When the monoclinic CuAl(10-1)/rhombohedral AlF3(0001) interface is calculated with r2SCAN+rVV10, the d_min (film–substrate) is 1.79 Å and the interface dipole barrier is -2.54 eV. We ran r²SCAN on cubic Ag7Sn (Fm-3m) and found that its atomic volume is 18.0 Å^3/atom. We ran r2SCAN+rVV10 with HSE06 band edges on tetragonal CuInS2(110) on a monoclinic ZrSe3(001) substrate and found that its valence band offset of the film with respect to the substrate is -0.0698 eV and its conduction band offset of the film with respect to the substrate is 0.172 eV. We ran r2SCAN+rVV10 on the cubic IrP3(110)/orthorhombic Sb2S3(100) interface and found that its separation work is 0.868 J/m², its d_min (film–substrate) is 2.10 Å and its interface dipole barrier is -0.0633 eV.